[HLE16] rhombohedral CsIF6 (11-20) [R-3], 16.2 Å film: VBM depth below vacuum = 9.98 eV
[PBEsol+D3(BJ)] triclinic Si2Te2I [P-1], 2D sheet, 1 layer: VBM depth below vacuum = 4.56 eV
[r2SCAN+D3(BJ)-ATM+SOC] orthorhombic TiMoSi [Pnma], vanadium at the Mo position, 1 in 8 (remark: doubtful: it includes the strain energy of another functional's geometry): ΔE_sub = -0.41 eV
[TASK] orthorhombic CrSeBr [Pmmn], 2D sheet, 1 layer: highest spin magnetic moment among all atomic sites = 3.480 Bohr magnetons
[HSE06] Zr4TiZn [Cmmm] (remark: doubtful: it includes the strain energy of another functional's geometry): enthalpy of formation = 0.02 eV atom⁻¹
[PBEsol] Li3LaAt6 [C2], neutral Li vacancy (site 3 of 3), 30-atom cell: calculated max. energy gap near E_F = 2.598 eV, calculated occupied-unoccupied gap = 0.000 eV
[HSE06] trigonal SrPb2Te3 (11-20) [P-3m1], 11.5 Å film: calculated E_g^dir = 1.367 eV
[HSE06] tetragonal Sr2SbBr (1 1 0) [I4_1/amd], 9.2 Å film: VBM depth below vacuum = 3.92 eV